Q: What does HSE06 ΔSCF on r2SCAN geometries give for an O_i-H_i pair in InGaZnO4 (P2/m, #10) (Ga and Zn ordered in rows, charge +1, on the O site with 1 Ga at 1.94 Å and 3 In at 2.21 to 2.23 Å, atom: Zn with 4 O at 1.91 to 1.99 Å, 3.6 Å from the defect) (remark: such values missed their lab check, which had only other elements)?
A: The core-level Zn 2p binding-energy shift (relative to the perfect crystal) is 0.61 eV.